Simulation summary

According to DFT (LDA), Sn3GeSi8 [Cm] (-2.25% uniaxial deformation along [001]) has a DOS near EF (about ±0.4 eV) of 0.107 states/eV per atom, a strain-induced change in total energy of 3.967 meV per atom and a stress along the uniaxial loading direction (positive for tension) of -2.359 GPa.
At the DFT-PBEsol level, intermetallic Fe7Co5MnNi [P4mm] (remark: doubtful) shows a DOS near EF (about ±0.4 eV) of 1.053 states/eV per atom and a spin polarisation near the Fermi level of -42.48 %.
According to DFT-PBEsol, FeCo2NiPd [P1] has a DOS near EF (about ±0.4 eV) of 1.062 states/eV per atom, a spin polarisation near the Fermi level of -56.47 %, a largest on-site spin moment of 2.607 Bohr magnetons and a configurational energy relative to the ordered P-1 structure containing 80% unlike pairs of 7.017 meV per atom.
At the rVV10 level, intermetallic Mn2FePd9 [P-3m1] shows a DOS near EF (about ±0.4 eV) of 0.893 states/eV per atom, a spin polarisation near the Fermi level of -6.88 % and a largest on-site spin moment of 3.821 Bohr magnetons.
At the HSE12 level, intermetallic Cr2NiCu [P4/mmm] (remark: doubtful: it relaxed to a cell whose proportions differ from the given one's by over 8%) shows a DOS near EF (about ±0.4 eV) of 0.409 states/eV per atom and a largest on-site spin moment of 3.845 Bohr magnetons.
At the DFT-PBEsol level, Co4AsP3Te4 [Cm] shows a DOS near EF (about ±0.4 eV) of 0.317 states/eV per atom.
According to OFR2, V5Ni [P63/mmc] (on the lattice of Ta5Ni) (remark: doubtful) has a DOS near EF (about ±0.4 eV) of 1.402 states/eV per atom, a spin polarisation near the Fermi level of -1.50 % and a largest on-site spin moment of 1.783 Bohr magnetons.
At the DFT-PBEsol level, TiWCo9Cu [R3m] (+1.5% uniaxial strain along [1-100], other dimensions held) shows a DOS near EF (about ±0.4 eV) of 1.097 states/eV per atom, a spin polarisation near the Fermi level of -47.82 %, a largest on-site spin moment of 1.369 Bohr magnetons, a strain-induced change in total energy of 2.985 meV per atom and a stress along the uniaxial loading direction (positive for tension) of 5.621 GPa.
According to DFT-PBEsol, Hg5Zn2Te7 [R-3m] (remark: doubtful) has a DOS near EF (about ±0.4 eV) of 0.479 states/eV per atom.
According to r²SCAN+SOC, intermetallic MgHfPtZn [P-42m] has a DOS near EF (about ±0.4 eV) of 0.361 states/eV per atom.
At the r²SCAN+rVV10 level, W2TiMoTe8 (tungsten titanium molybdenum telluride) [P3m1] (uniaxially strained by +1.6% along [1-100], zero transverse strain) shows a DOS near EF (about ±0.4 eV) of 0.212 states/eV per atom, a strain-induced change in total energy of 2.190 meV per atom and a stress along the uniaxial loading direction (positive for tension) of 1.803 GPa.
According to DFT-PBEsol, Sn8Ge7Si [P3m1] has a DOS near EF (about ±0.4 eV) of 0.158 states/eV per atom.
At the DFT-PBEsol level, Ga2AlNAs2 [P3m1] shows a DOS near EF (about ±0.4 eV) of 0.100 states/eV per atom.
At the DFT-PBEsol level, intermetallic NbIr [Pmma] shows a DOS near EF (about ±0.4 eV) of 0.846 states/eV per atom.
At the DFT (r2SCAN) level, TiPdGe (titanium palladium germanide) [Pnma] (under biaxial strain of -1.5% in the (100) plane, other dimensions fixed) shows a DOS near EF (about ±0.4 eV) of 0.378 states/eV per atom, a strain-induced change in total energy of 9.487 meV per atom and a mean in-plane stress (negative in compression) of -6.553 GPa.
At the HISS level, intermetallic Nb10Pb7 [P-31m] shows a DOS near EF (about ±0.4 eV) of 0.438 states/eV per atom.
At the optB88-vdW level, TaMo3S4Te4 [Pm] shows a DOS near EF (about ±0.4 eV) of 0.310 states/eV per atom.
At the DFT (r2SCAN) level, TaNb3Co4P4 (tantalum niobium cobalt phosphide) [Pm] (shear strain of +6.75% between the [100] and [001] directions) (remark: doubtful: the average over energy may be far from the value at the Fermi level itself, and can even change the other way) shows a DOS near EF (about ±0.4 eV) of 0.665 states/eV per atom.
According to DFT (r2SCAN), intermetallic FeZn6 [Fm-3m] (opposite spins on successive (111) layers) has a DOS near EF (about ±0.4 eV) of 0.359 states/eV per atom, a largest on-site spin moment of 2.306 Bohr magnetons and a ΔE relative to the FM-initialized calculation of 54.83 meV per Fe atom.
According to DFT-PBEsol, intermetallic Co2Pd8Ga [C2/m] has a DOS near EF (about ±0.4 eV) of 1.042 states/eV per atom, a spin polarisation near the Fermi level of -48.63 % and a largest on-site spin moment of 2.033 Bohr magnetons.
According to BEEF-vdW, intermetallic CoCu3 [Pm-3m] (up-up-down-down antiferromagnetic order) has a DOS near EF (about ±0.4 eV) of 1.096 states/eV per atom, a largest on-site spin moment of 1.571 Bohr magnetons and a ΔE with respect to the parallel-spin start of 1.509 meV per Co atom.
At the DFT-PBEsol level, Sc4Ni6SiGe [P-3m1] shows a DOS near EF (about ±0.4 eV) of 0.617 states/eV per atom.
According to LDA (VWN), Au12Zn3Cu [Im-3m] (+2.4% biaxial strain in the (001) plane) (remark: doubtful: the k-mesh, or the interpolation on it, may be too coarse) has a DOS near EF (about ±0.4 eV) of 0.328 states/eV per atom.
At the DFT-PBEsol level, CoPt4Ni3Si4 (cobalt platinum nickel silicide) [Pm] (biaxially strained by -1.5% in the (001) plane) shows a DOS near EF (about ±0.4 eV) of 0.287 states/eV per atom, a strain-induced change in total energy of 5.278 meV per atom and a mean in-plane stress (negative in compression) of -4.469 GPa.
At the HSE06+D3(BJ) level, Pd3TaTeSe7 [Pm] (+2.4% uniaxial deformation along [001]) shows a DOS near EF (about ±0.4 eV) of 0.298 states/eV per atom, a strain-induced change in total energy of 2.889 meV per atom and a stress along the uniaxial loading direction (positive for tension) of 1.923 GPa.
At the DFT-PBEsol level, Fe3PtPdNi7 [Pmmm] (+3.6% shear strain between [010] and [001]) shows a DOS near EF (about ±0.4 eV) of 0.954 states/eV per atom, a spin polarisation near the Fermi level of -60.64 %, a largest on-site spin moment of 2.934 Bohr magnetons, a strain-induced change in total energy of 6.462 meV per atom and a shear stress τ of 4.969 GPa.
According to MS-B86bl, HfCoSi [Pnma] (-2.4% biaxial strain in the (001) plane) has a DOS near EF (about ±0.4 eV) of 0.655 states/eV per atom.
According to SCAN, WVSTe3 [P3m1] has a DOS near EF (about ±0.4 eV) of 0.222 states/eV per atom, a spin polarisation near the Fermi level of 14.87 % and a largest on-site spin moment of 1.184 Bohr magnetons.
At the DFT (LDA) level, W5Se6Te4 [P-3m1] shows a DOS near EF (about ±0.4 eV) of 0.427 states/eV per atom.
According to TPSS, W3Cr3C2N4 [P3m1] (fixed Nb3Cr3C2N4 cell) has a DOS near EF (about ±0.4 eV) of 0.570 states/eV per atom, a spin polarisation near the Fermi level of 30.48 % and a largest on-site spin moment of 2.754 Bohr magnetons.
According to r²SCAN+rVV10, Tl-2212 (Ba2CaCu2Tl2O8) (pressurized to 8 GPa) has a DOS near EF (about ±0.4 eV) of 0.144 states/eV per atom.
At the hybrid DFT (HSE06) level, Y2Co3RhB4C2 [C222] (remark: doubtful: the average over energy may be far from the value at the Fermi level itself, and can even change the other way) shows a DOS near EF (about ±0.4 eV) of 0.302 states/eV per atom.